Calculated properties

formula & space group & theory & density [g/cm³] & energy above competing phases [meV/atom] & cohesive energy [eV/atom] & states at Fermi level [per eV per atom] \\
\hline
Ge1 N2 Ti4 & No. 194 & r2SCAN & 5.49 & 134 & 5.93 & 0.50 \\